Y6P3TeS2 in C2/m, +2.25% shear strain between [100] and [010]
functional: r2SCAN meta-GGA
average nearest-neighbour interatomic distance: 2.770 Å
distance from phosphorus to the closest atom in its first coordination shell: 2.705 Å
maximum first-shell P–neighbour separation r<sub>max</sub>: 2.846 Å